DFT results

clean Ru(0001) surface, reaction [C4H9S]* + CoCp(CO)2 → [C4H9S]Co(C5H5)(CO)* + CO (CoCp(CO)2 = dicarbonyl(cyclopentadienyl)cobalt) at a full inhibitor layer of butanethiol (bound by BuSH → C4H9S* + ½ H2; 5.7 per nm²), less one molecule per cell,, in-plane cell area 1.57 nm², pressure of the gas 10 Pa / transition-state theory on r2SCAN+rVV10 (remark: not checked against measurements; from a constrained structure, not a true saddle; the top may be a constrained point on the way into the layer; with estimated vibrations) / log10 of the frequency factor for reaction of the adsorbed molecule in s⁻¹ at 250 °C: 12.1 / log10(k/s⁻¹) from the adsorbed state at 250 °C: 1.5
amorphous SiO₂ surface with an OH density of 4.1 nm⁻², reaction O-H* + RuO4 → O-RuO3(OH)* at a full inhibitor layer of butyl(dimethylamino)dimethylsilane (bound by SiMe2(nBu)(NMe2) + H* → SiC6H15* + C2H7N; 2.1 per nm²), in-plane cell area 1.45 nm², pressure of the gas 10 Pa / transition-state theory on r2SCAN+rVV10 (remark: not checked against measurements; one patch of a glass that a learned potential made; the slab has a lower form; with estimated vibrations) / log10 of the frequency factor for reaction of the adsorbed molecule in s⁻¹ at 250 °C: 11.2 / log10(k/s⁻¹) from the adsorbed state at 250 °C: -2.7